1. AlB2-type HfB2 (P6/mmm): Ziman's formula (on r²SCAN's electron-phonon coupling, with PBEsol's spin-orbit correction) relative increase in electron-phonon resistivity with temperature at 300 K in r²SCAN (spin-orbit correction included, if any) 0.500 % per K
2. SnV₈ (#148), spin-orbit: if heavy: Ziman's formula (on r²SCAN's electron-phonon coupling, with PBEsol's spin-orbit correction) relative increase in electron-phonon resistivity with temperature at 300 K in r²SCAN (spin-orbit correction included, if any) 0.380 % per K
3. Sn₃Rh₄As (#146), spin-orbit: if heavy: Ziman's formula (on r²SCAN's electron-phonon coupling, with PBEsol's spin-orbit correction) relative increase in electron-phonon resistivity with temperature at 300 K in r²SCAN (spin-orbit correction included, if any) 0.347 % per K
4. purple plague (Al₂Au) (#225): Ziman's formula (on r²SCAN's electron-phonon coupling, with PBEsol's spin-orbit correction) relative increase in electron-phonon resistivity with temperature at 300 K in r²SCAN (spin-orbit correction included, if any) 0.391 % per K
5. Sn5Se6 (C2/m): Ziman's formula (on r²SCAN's electron-phonon coupling, with PBEsol's spin-orbit correction) relative increase in electron-phonon resistivity with temperature at 300 K in r²SCAN (spin-orbit correction included, if any) 0.342 % per K
6. NbCuTe₂ (#11): Ziman's formula (on r²SCAN's electron-phonon coupling, with PBEsol's spin-orbit correction) relative increase in electron-phonon resistivity with temperature at 300 K in r²SCAN (spin-orbit correction included, if any) 0.351 % per K
7. Hf6CN2 (P-31m): Ziman's formula (on r²SCAN's electron-phonon coupling, with PBEsol's spin-orbit correction) relative increase in electron-phonon resistivity with temperature at 300 K in r²SCAN (spin-orbit correction included, if any) 0.387 % per K
8. SnAuK (#12): Ziman's formula (on r²SCAN's electron-phonon coupling, with PBEsol's spin-orbit correction) relative increase in electron-phonon resistivity with temperature at 300 K in r²SCAN (spin-orbit correction included, if any) 0.340 % per K
9. LaTe (#194), spin-orbit: if heavy: Ziman's formula (on r²SCAN's electron-phonon coupling, with PBEsol's spin-orbit correction) relative increase in electron-phonon resistivity with temperature at 300 K in r²SCAN (spin-orbit correction included, if any) 0.343 % per K
10. Sn₄Pt (#68): Ziman's formula (on r²SCAN's electron-phonon coupling, with PBEsol's spin-orbit correction) relative increase in electron-phonon resistivity with temperature at 300 K in r²SCAN (spin-orbit correction included, if any) 0.345 % per K
11. MoTa₆ (#12): Ziman's formula (on r²SCAN's electron-phonon coupling, with PBEsol's spin-orbit correction) relative increase in electron-phonon resistivity with temperature at 300 K in r²SCAN (spin-orbit correction included, if any) 0.353 % per K
12. Y₃As₂Te (#71), spin-orbit: if heavy: Ziman's formula (on r²SCAN's electron-phonon coupling, with PBEsol's spin-orbit correction) relative increase in electron-phonon resistivity with temperature at 300 K in r²SCAN (spin-orbit correction included, if any) 0.359 % per K
13. Pb₅Tl₅Na (#8): Ziman's formula (on r²SCAN's electron-phonon coupling, with PBEsol's spin-orbit correction) relative increase in electron-phonon resistivity with temperature at 300 K in r²SCAN (spin-orbit correction included, if any) 0.335 % per K
14. ZnCu₄Pt₃ (#71): Ziman's formula (on r²SCAN's electron-phonon coupling, with PBEsol's spin-orbit correction) relative increase in electron-phonon resistivity with temperature at 300 K in r²SCAN (spin-orbit correction included, if any) 0.351 % per K
15. W₃Ta (#71): Ziman's formula (on r²SCAN's electron-phonon coupling, with PBEsol's spin-orbit correction) relative increase in electron-phonon resistivity with temperature at 300 K in r²SCAN (spin-orbit correction included, if any) 0.368 % per K
16. InNi₄Sb (#63): Ziman's formula (on r²SCAN's electron-phonon coupling, with PBEsol's spin-orbit correction) relative increase in electron-phonon resistivity with temperature at 300 K in r²SCAN (spin-orbit correction included, if any) 0.361 % per K